DFT results

## interstitial O near the interface of SiO2 on Si0.5Ge0.5(001) strained to Si, 1.7 Å into the Si0.5Ge0.5 from interface 1, bonded to 2 Si at charge 0, bonded to 3 Si at charge -2
HISS results
remark: one site in one model; one charge is only metastable; its depth differs with its charge; the same calculation in HSE06 missed its lab check
transition level above valence band of Si0.5Ge0.5 (0/-1): 4.95 eV
transition level above valence band of Si0.5Ge0.5 (0/-2): 2.86 eV